| Compound | Symmetry | Case | Method | Remark | Result |
|---|---|---|---|---|---|
| GeH4 on clean Mo(110) | - | coverage 0.89 per nm², reacted: split into GeH (on Mo) and 3 × H (on Mo), 3 Ge-H bonds opened | rev-vdW-DF2 | - | shortest Ge-Mo bond length between adsorbate and surface 2.52 Å |
| dissociative ionization of gas-phase GeOBr by electron impact to give GeBr⁺ + O + 2e⁻ | - | - | B2GP-PLYP-D3(BJ)//ωB97X-D3(BJ) | not checked against measurements | thermochemical threshold at 0 K 11.19 eV |
| transformation of H2O2 plus GeHF2(SiH3) into H2O plus GeHF2(OSiH3) under aqueous conditions | - | undissociated molecules at 1 mol/L in pure water, no explicit solvent | PBE0-D3(BJ)/SMD//B3LYP-D4 | checked against only a few measurements | Δ_rG(25 °C) -421.7 kJ/mol |
| COOH(ads) → CO(ads) + OH(ads) on C54-phase TiSi2(111) with Si termination | - | - | rev-vdW-DF2 | not checked against measurements | ΔE_rxn (species adsorbed separately) -1.16 eV |
| AlOs | Pm-3m | point defect v_Os | GGA-PBEsol | the same calculation in r2SCAN missed its lab check on diffusion in compounds | migration barrier E_m 2.98 eV; E_a of diffusion including the defect formation energy, stoichiometric compound at 300 °C 4.50 eV |
| antipolar o-Hf0.5Zr0.5O2 (001) film (Pbca, freestanding, 6 cation layers thick) | - | indexed on a 10.0 × 5.2 × 5.1 Å cell, Hf and Zr in alternate planes, with 5 H2O taken up on each face per 53 Å² cell | r2SCAN+rVV10 | this method missed its lab check | surface energy γ (mean of both faces, relative to the crystal and free H2O at 0 K) -0.38 J/m2; average adsorption energy E_ads per H2O molecule, referenced to the clean slab (negative if favourable) -1.645 eV |
| SiO2 on Si(001) under 1.5% biaxial tension | - | Si atom (bonded to 3 Si at 2.31 to 2.40 Å; 0.0 Å from the defect's centre; 0.7 Å into the Si from the interface) at a Si dangling bond (backed by three Si, a centre of the Pb family) (charge -1; 0.7 Å into the Si from the interface) in a stack | HSE06 ΔSCF | atoms' shifts narrowly missed their lab check; one small model of the interface; the frozen core made Si's shifts 12% too large in test molecules | defect-induced shift in the Si 2p binding energy of the same atom -1.57 eV |
| diamond cubic elemental silicon | - | (F_i + O_i) complex, charge +1, atom: F with 2 Si at 1.72 to 1.82 Å, part of the defect | HSE06 ΔSCF on r2SCAN geometries | such values missed their lab check, which had only other elements; one k-point can split like atoms by about 0.3 eV | F 1s core-level binding energy shift relative to interstitial F in charge state +1 -0.03 eV |
| aqueous ([Sb(OH)6]⁻ + 2 H⁺)/([Sb(OH)4]⁻ + 2 H2O) half-cell (n = 2) | - | - | ωB97M-V/SMD//B3LYP-D4 with 12 explicit outer waters | the method's mean absolute error on like measurements is 0.19 V | standard electrode potential relative to the standard hydrogen electrode (SHE) 0.29 V |
| O on N's site in a stack of monoclinic HfO2(010) between TiN(001) electrodes with 7.5 more O per nm² | - | in the electrode's outer plane at interface 1, at a site bonded to 5 Ti, 9.4×10¹³ per cm² | GGA-PBEsol | one site in one model; only its sign was checked against measurements | ΔΦ_B,n (> 0 when the effective work function increases) 0.00 eV |
| calcium monosilicide | Cmcm | vacancies created by randomly removing Si atoms, 6.2 per 100 lattice sites, or 12% of the Si sites, atoms at rest, averaged over directions | PBEsol + Kubo-Greenwood | not checked against measurements; the host has few or slow carriers, so it may be off severalfold | residual (zero-temperature) resistivity 238 μΩ-cm; ratio of residual resistivity ρ_0 to defect content 38 μΩ cm per % of sites |
| dissociative attachment process e + PClBr2 → Cl + PBr2⁻ in the gas phase | - | - | B2GP-PLYP-D3(BJ)//ωB97X-D3(BJ) | not checked against measurements | thermochemical threshold at 0 K 1.38 eV |
| zinc-blende indium monophosphide | F-43m | point defect P_i, charge +2, spin 1/2, about C3v symmetry, nucleus: In with 5 P at 2.50 to 2.91 Å, 2.91 Å from the atom with the most spin, mean of 3 alike | HSE | this charge is never the stable one | net spin within the atom's Voronoi cell 0.010 electrons; local s-channel spin population (PAW-sphere projection) 0.003 electrons; N_p↑ − N_p↓ in the atom's PAW sphere -0.001 electrons; d-orbital spin population in the atom's PAW sphere 0.006 electrons |
| C | Fd-3m | vacancy of C next to interstitial H, charge -2, spin 1/2, about Cs symmetry, nucleus: C with 4 C at 1.51 to 1.56 Å, 1.51 Å from the atom with the most spin, mean of 2 alike | PBEsol on HSE06 geometries | - | isotropic HFCC for ¹³C -5.59 MHz; b(¹³C) (where A∥ = a + 2b) 1.77 MHz; net spin within the atom's Voronoi cell 0.011 electrons |
| clean Cu(111) | - | reaction Ru(EtCp)2 → C14H17Ru* + H* (by C-H scission; Ru(EtCp)2 = bis(ethylcyclopentadienyl)ruthenium) at a full inhibitor layer of methanethiol (bound by MeSH → CH3S* + ½ H2; 6.1 per nm²), less one molecule per cell,, 1.48 nm² cell | rev-vdW-DF2//r2SCAN+rVV10 | not checked against measurements; an unconfirmed saddle; the inhibitors move aside, over an unknown barrier | saddle-point energy relative to the isolated reactants 1.26 eV; activation barrier from the adsorbed state 1.98 eV; TS energy on the inhibited surface relative to that on the uninhibited surface, each at its best site 0.92 eV |
| gaseous SiMe3(OtBu) | - | name: (tert-butoxy)trimethylsilane | ωB97X-D3(BJ) | - | Hirshfeld charge on Si 0.43 e; Hirshfeld charge q(CH3) of each methyl ligand -0.09 e; sum of Hirshfeld atomic charges over the tert-butoxido ligand -0.14 e |
| a-In–Ga–Zn–O with cation ratio In:Ga:Zn = 5:1:6 | - | In atom (neighbours O at 2.07, 2.09, 2.13, 2.21 and 2.39 Å; nearest metal In at 3.27 Å; 2.24 Å from the defect) at an O vacancy (charge +1; the missing O was bonded to 4 In; nearest metals In at 1.7 Å, In at 2.2 Å, In at 2.3 Å, In at 2.4 Å and Zn at 3.7 Å) | r²SCAN | not checked against measurements; a learned potential made the glass; it may ionize in a larger cell; this method's Ga and In couplings were 30 to 70% too small in two measured radicals; the isotropic part lacks core polarization; this form is never the stable one in HSE06 | Fermi contact term for ¹¹⁵In 401 MHz; smallest-magnitude principal value of the ¹¹⁵In hyperfine tensor 395 MHz; intermediate-magnitude principal value of the ¹¹⁵In hyperfine tensor 396 MHz; ¹¹⁵In A-tensor principal value (largest by absolute value) 413 MHz |
| InGaZnO4 in a low-density amorphous state at 4.75 g/cm³ | - | Zn atom (bonded to 4 O at 1.91 to 2.25 Å), defect-free, quenched sample 8 | HSE06 on r2SCAN geometries | such values missed their lab check; a learned potential made the glass | ⁶⁷Zn quadrupolar coupling constant C_Q 33.7 MHz |
| Ir3CaSi7 | R-3c | r2SCAN structure | r2SCAN + Boltzmann transport with a constant mean free path | not checked against measurements | transverse Lorentz-force magnetoresistance Δρ/ρ (mean over three axes, B × MFP = 100 T nm) 2.2 %; transverse Lorentz-force magnetoresistance Δρ/ρ (mean over three axes, B × MFP = 1000 T nm) 48 %; longitudinal orbital magnetoresistance Δρ/ρ at Bℓ = 100 T nm, averaged over three axes 1.0 %; longitudinal orbital magnetoresistance Δρ/ρ at Bℓ = 1000 T nm, averaged over three axes 21 % |
| gas-phase reaction WCl5 + C6H5OH → W(OC6H5)Cl4 + HCl | - | second reactant: a molecular model of a phenolic hydroxyl; surface modeled: an oxidised carbon mask, or a resist | ωB97X-D3(BJ) | - | entropy of activation at 298 K and 1 bar (doublet pathway, from separated reactants) -178.1 J/(mol K); ZPE(TS) − ΣZPE(isolated reactants) for the doublet path -10.9 kJ/mol |
| Si substituting for Ti at the coincidence interface of C54 TiSi2(001) with Ta-terminated WC-type TaN(0001) | - | substituting on the most compressed Ti site, one antisite atom per 1.38 nm², matched at 7:19 surface cells, rotated by 4.2°, TaN strained by -1.2% and -1.8%, with a the shortest axis and c the longest | r²SCAN | not checked against measurements; an idealized interface, with no sites tried inside the TaN; the host has moments that may be an artifact | E_seg vs. substitutional solute in bulk TiSi2 (E_seg < 0: segregation favored) -0.74 eV |
| clean (111) surface of Cu2O | - | reaction Cu(hfac)* + H* (on O) → Cu vacancy holding 1 H + Cu(hfac)(g) at a top Cu atom (originally bonded to 1 O), 1.24 nm² cell | RPBE//r2SCAN+rVV10 | not checked against measurements; its electronic state is in doubt | E_des of the etch product 0.93 eV |
| Ni(dmap)2 adsorbed on Si-terminated NiSi2(111) | - | dmap: 1-dimethylamino-2-propoxide | optB88-vdW//rev-vdW-DF2 | the same calculation in rev-vdW-DF2 missed its lab check | E_ad (negative = bound) -1.69 eV; formation energy referenced to solid Ni and gas-phase CH4, H2O, NH3 and H2 7.86 eV |
| the intermediate in the aqueous oxidation of the Si-Si bond of SiH-Si under the dimer of a nine-atom cage cut from Si(100) and capped with H (a cluster model of silicon) by H2O2 | - | 3 further explicit waters, etchant at 1 mol/L, multistep oxidation; at this point: with the bond whole | B3LYP-D4/C-PCM | - | Si-Si bond distance (bond to the leaving group) 2.374 Å |